Calculated properties

We ran r²SCAN + T-matrix and Boltzmann transport on an antimony-on-carbon substitution in 4H-carborundum (space group P6₃mc, No. 186) (4H phase, 1×10²⁰ cm⁻³ defects on C h sites, charge state +1, without free-carrier scattering) (remark: this method missed its lab check on dopants that give free carriers; the defect's scattering is probably a little low) and found that its average rate of phonon scattering by defects at 2 THz from bond-stiffness changes alone is 0.088 ns⁻¹, its average rate of phonon scattering by defects at 3 THz from bond-stiffness changes alone is 0.46 ns⁻¹, its average rate of phonon scattering by defects at 4 THz from bond-stiffness changes alone is 1.6 ns⁻¹, its average rate of phonon scattering by defects at 6 THz from bond-stiffness changes alone is 13 ns⁻¹, its average rate of phonon scattering by defects at 8 THz from bond-stiffness changes alone is 160 ns⁻¹ and its average rate of phonon scattering by defects at 12 THz from bond-stiffness changes alone is 89 ns⁻¹.
When a tantalum-on-gallium substitution in zinc-blende gallium monoarsenide (1×10^20 uncharged defects per cm³, each with 2 unpaired electrons) is calculated with HSE06 (partly with r²SCAN force constants) + T-matrix and Boltzmann transport (remark: the same calculation in r2SCAN missed its lab check; leaves out scattering by the defect's spin or reorientation; from a small supercell, whose images affect the defect strongly), the average rate of phonon scattering by defects at 0.5 THz from bond-stiffness changes alone is 0.025 ns⁻¹, the average rate of phonon scattering by defects at 1 THz from bond-stiffness changes alone is 0.49 ns⁻¹, the average rate of phonon scattering by defects at 1.5 THz from bond-stiffness changes alone is 3.7 ns⁻¹, the average rate of phonon scattering by defects at 2 THz from bond-stiffness changes alone is 29 ns⁻¹, the average rate of phonon scattering by defects at 3 THz from bond-stiffness changes alone is 21 ns⁻¹ and the average rate of phonon scattering by defects at 4 THz from bond-stiffness changes alone is 2.5 ns⁻¹.
We ran r²SCAN + T-matrix and Boltzmann transport on Cd on C's site in C (space group Fd-3m) (charge +1, 3 unpaired electrons, no free-carrier scattering, 1e20 defects/cm³) (remark: this method missed its lab check on dopants that give free carriers; leaves out scattering by the defect's spin or reorientation) and found that its average rate of phonon scattering by defects at 4 THz from bond-stiffness changes alone is 0.45 ns⁻¹, its average rate of phonon scattering by defects at 6 THz from bond-stiffness changes alone is 2.6 ns⁻¹, its average rate of phonon scattering by defects at 8 THz from bond-stiffness changes alone is 11 ns⁻¹, its average rate of phonon scattering by defects at 12 THz from bond-stiffness changes alone is 310 ns⁻¹, its average rate of phonon scattering by defects at 16 THz from bond-stiffness changes alone is 130 ns⁻¹ and its average rate of phonon scattering by defects at 24 THz from bond-stiffness changes alone is 110 ns⁻¹.
We ran HSE06 (partly with r²SCAN force constants) + T-matrix and Boltzmann transport on interstitial Ni in wurtzite AlN (space group P63mc) (charge +2, 2 unpaired electrons, no free-carrier scattering, 1e20 defects/cm³) (remark: the same calculation in r2SCAN missed its lab check on dopants that give free carriers; the defect's scattering is probably a little low; leaves out scattering by the defect's spin or reorientation) and found that its average rate of phonon scattering by defects at 2 THz from bond-stiffness changes alone is 0.13 ns⁻¹, its average rate of phonon scattering by defects at 3 THz from bond-stiffness changes alone is 0.74 ns⁻¹, its average rate of phonon scattering by defects at 4 THz from bond-stiffness changes alone is 2.6 ns⁻¹, its average rate of phonon scattering by defects at 6 THz from bond-stiffness changes alone is 47 ns⁻¹, its average rate of phonon scattering by defects at 8 THz from bond-stiffness changes alone is 100 ns⁻¹ and its average rate of phonon scattering by defects at 12 THz from bond-stiffness changes alone is 140 ns⁻¹.
We ran r²SCAN + T-matrix and Boltzmann transport on a sodium-on-gallium substitution in monoclinic gallium sesquioxide (q = -2 defects on Ga(oct) sites at 1E20/cm³, excl. free-carrier scattering) (remark: this method missed its lab check on dopants that give free carriers; the defect's scattering is probably a little low; the longest shear waves are probably too slow) and found that its average rate of phonon scattering by defects at 1 THz from bond-stiffness changes alone is 0.31 ns⁻¹.
When interstitial lithium in zinc-blende indium monophosphide (space group F-43m, No. 216) (charge state +1, free-carrier scattering neglected, defect concentration 1 × 10²⁰ cm⁻³) is calculated with PBEsol (partly with r²SCAN force constants) + T-matrix and Boltzmann transport (remark: the same calculation in r2SCAN missed its lab check on dopants that give free carriers; the defect's scattering is probably a little low), the average rate of phonon scattering by defects at 0.5 THz from bond-stiffness changes alone is 0.014 ns⁻¹, the average rate of phonon scattering by defects at 1 THz from bond-stiffness changes alone is 0.43 ns⁻¹, the average rate of phonon scattering by defects at 1.5 THz from bond-stiffness changes alone is 7.2 ns⁻¹, the average rate of phonon scattering by defects at 2 THz from bond-stiffness changes alone is 46 ns⁻¹ and the average rate of phonon scattering by defects at 3 THz from bond-stiffness changes alone is 11 ns⁻¹.
When a magnesium-on-beryllium substitution in wurtzite beryllium monoxide (charge state -2, free-carrier scattering neglected, defect concentration 1 × 10²⁰ cm⁻³) is calculated with PBEsol (partly with r²SCAN force constants) + T-matrix and Boltzmann transport (remark: the same calculation in r2SCAN missed its lab check on dopants that give free carriers; the defect's scattering is probably a little low), the average rate of phonon scattering by defects at 3 THz from bond-stiffness changes alone is 50 ns⁻¹, the average rate of phonon scattering by defects at 4 THz from bond-stiffness changes alone is 350 ns⁻¹, the average rate of phonon scattering by defects at 6 THz from bond-stiffness changes alone is 120 ns⁻¹, the average rate of phonon scattering by defects at 8 THz from bond-stiffness changes alone is 230 ns⁻¹, the average rate of phonon scattering by defects at 12 THz from bond-stiffness changes alone is 220 ns⁻¹ and the average rate of phonon scattering by defects at 16 THz from bond-stiffness changes alone is 220 ns⁻¹.
We ran PBEsol (partly with r²SCAN force constants) + T-matrix and Boltzmann transport on a silicon-on-aluminum substitution in alpha-aluminum(III) oxide (charge state +1, free-carrier scattering neglected, defect concentration 1 × 10²⁰ cm⁻³) (remark: the same calculation in r2SCAN missed its lab check on dopants that give free carriers; the defect's scattering is probably a little low) and found that its average rate of phonon scattering by defects at 2 THz from bond-stiffness changes alone is 0.018 ns⁻¹, its average rate of phonon scattering by defects at 3 THz from bond-stiffness changes alone is 0.13 ns⁻¹, its average rate of phonon scattering by defects at 4 THz from bond-stiffness changes alone is 0.58 ns⁻¹, its average rate of phonon scattering by defects at 6 THz from bond-stiffness changes alone is 9.0 ns⁻¹, its average rate of phonon scattering by defects at 8 THz from bond-stiffness changes alone is 31 ns⁻¹ and its average rate of phonon scattering by defects at 12 THz from bond-stiffness changes alone is 56 ns⁻¹.